DFT results

| Compound | Symmetry | System | Theory | Remark | Result |
|---|---|---|---|---|---|
| a-SiO2 surface at a coverage of 4.1 OH/nm² | - | band of the bend of OH bonded to Si (mixed with the Si-O stretch of OH bonded to Si; motion of the slab's own bonds; the higher in wavenumber of 2 such; 2 modes per cell) at the reacting site before the step O-H* + O-SiCl3* → (O)2SiCl2* + HCl (earlier: SiCl4 binds at O-H and loses Cl as HCl), cell area 1.5 nm² | r2SCAN+rVV10 | such values missed their lab check in r2SCAN+rVV10; one small patch, and a learned potential made the glass | intensity-weighted mean harmonic frequency 1045 cm-1; ω_harm (D in place of H) 940 cm-1 |
| gaseous CF2ICF2I | - | name: tetrafluoro-1,2-diiodoethane | ωB97M-V//ωB97X-D3(BJ) | - | ΔE_relax (cation, neutral geometry → rearranged cation geometry) -0.84 eV; anion total energy change from the neutral's equilibrium geometry to its own (a weakly bound complex of fragments) -1.41 eV |
| gaseous HfCl3(NiPr2) | - | name: trichloro(diisopropylamido)hafnium | ωB97M-V//ωB97X-D3(BJ) | - | N 2p AO contribution to the ionized MO (vertical ionization) 63 %; C 2p AO contribution to the ionized MO (vertical ionization) 15 %; Hf 5d AO contribution to the ionized MO (vertical ionization) 9 %; Cl 3p AO contribution to the ionized MO (vertical ionization) 6 %; RMS radius of the orbital vacated by vertical ionization 1.8 Å |
| Mg-Mo co-doped wurtzite GaN with 25% Mg and 8.33% Mo on the cation sites | - | cell and ions relaxed to zero stress, single Ga32Mg12Mo4N48 SQS cell | r2SCAN+rVV10 | the gap is narrow, which makes responses unsure | effective polar phonon frequency (⊥ c) 481 cm-1; effective polar phonon frequency along c 466 cm-1 |
| (10-10) face of AlN whose topmost Al atoms each carry one NH2 and whose topmost N atoms each carry one H | - | band of the antisymmetric N-H stretch of weakly hydrogen-bonded NH2 bonded to Al (3 modes per cell) at the reacting site after the step N-H* + HfCl4 → N-HfCl3* + HCl, cell area 0.9 nm² | PBEsol | the product may have lower forms | mean bond distance of the stretching bonds 1.025 Å |
| Hf0.5Zr0.5O2:(La,F) in the polar Pca2₁ phase, 6.25% cation-site La and 3.12% anion-site F | - | cell and ions relaxed to zero stress, single Hf15Zr15La2O62F2 SQS cell | LDA | not checked against measurements | a lattice parameter 5.231 Å; b-axis length 5.040 Å; lattice parameter c 5.061 Å |
| clean Si(100)-p(2×2) with buckled dimers | - | N atom (bonded to 2 C and Hf) of intact adsorbed HfCp(NMe2)3, 0.85 nm⁻² coverage | PBEsol ΔSCF on r2SCAN+rVV10 geometries | not checked against measurements; partly dissociated, with a bond stretched by over 18% | N 1s binding energy shift vs. N bound to 2 C and Hf in HfCp(NMe2)3 vapor 0.27 eV |
| amorphous Si3N4 surface with 4.3 NH2 nm⁻² and 4.3 NH nm⁻² | - | reaction NH2* + BuNH2 → C4H10N* + NH3 (BuNH2 = butylamine), 1.16 nm² slab cell, gas phase at 10 Pa | transition-state theory on HSE06-D3(BJ)//r2SCAN+rVV10 | r2SCAN+rVV10 missed its lab check on sticking probabilities; a higher saddle may lie on the way; its edge-sharing tetrahedra may be unusually reactive; one patch of a glass that a learned potential made; the slab has a lower form; with estimated vibrations | log10 of net reaction events per site per second at 150 °C, disregarding competing reactions -12.1; log10 of net reaction events per site per second at 250 °C, disregarding competing reactions -10.0; log10 of net reaction events per site per second at 350 °C, disregarding competing reactions -8.6; log10 of net reaction events per site per second at 450 °C, disregarding competing reactions -7.5 |
| HfF4(100) | - | reaction Hf* + 4 F* + pyridine(g) → Hf vacancy + HfF4(py)(g) (py = pyridine) at a top Hf atom (originally bonded to 6 F), 1.52 nm² cell | ωB97M-V//r2SCAN+rVV10 | not checked against measurements | overall reaction energy per removed atom 2.50 eV |
| a single Mo adatom on two layers of pseudomorphic Pt on Ir(111) | - | - | RPBE | not checked against measurements; functionals disagree on its spin; the added element's arrangement is assumed | minimum activation energy for surface diffusion by hopping 0.153 eV |
| P42/mnm SnO2 containing 8.6×10²⁰ Cl atoms/cm³ in place of 1.56% of the O atoms | - | host at its undoped r2SCAN lattice constants, regularly spaced neutral dopants with local mm2 symmetry, without spin-orbit effects | r2SCAN | not checked against measurements; another form is close in energy, and other methods may prefer it | Ω_cell × rms electron–dopant matrix element Mkk′ for k and k′ 0.66 Å⁻¹ apart at 1.28 eV from the band edge 46 eV Å³ |
| free-standing (101) slab of polar orthorhombic (Pca21) ZrO2 with 6 cation layers | - | polar along c, 1×2 lateral cell, O²⁻ excess on the positive face and equal deficit on the negative face, each 1 per 74 Å² | HSE06 on r2SCAN+rVV10 geometries | this method missed its lab check; the k-mesh can miss a band edge | ionisation energy from the bulk band edge (polarisation's positive face) 7.58 eV; bulk-referenced IP on the negative side of the polarization 7.25 eV |
| gas-phase reaction Ru(CH2CHCH2)2(cod) → RuH(CH2CHCH2)(cod) + CH2CCH2 | - | cod: 1,5-cyclooctadiene | ωB97M-V//PBE0-D3(BJ) | not checked against measurements | enthalpy of reaction at 298 K 226.5 kJ mol⁻¹ |
| gas-phase reaction Sn(iPr)Cl3 → SnCl3 + iPr | - | - | r2SCAN-D4//PBE0-D3(BJ) | - | bond-breaking enthalpy at 298 K 229.1 kJ mol⁻¹ |
| (0001) surface of fluorinated α-Al2O3, 15.3 F atoms/nm² | - | reaction AlI* + F* + HI(g) → AlI2* + HF(g) at a top Al atom (originally bonded to 3 O and 3 F), 1.37 nm² surface cell | ωB97M-V//r2SCAN+rVV10 | not checked against measurements | reaction energy for uptake of the ligand 1.90 eV |
| beta-Ga2O3 | C2/m | vacancy of Ga, on the Ga site with 4 O neighbours at a mean 1.84 Å, net spin 1 μB at charge -2 and 0 μB at charge -3, in a metastable form at charge -3 | r2SCAN | one charge is never the lowest (negative U) | total mass-weighted distortion ΔQ (-2/-3) 2.31 amu^½ Å; max. atomic displacement, -2/-3 0.17 Å |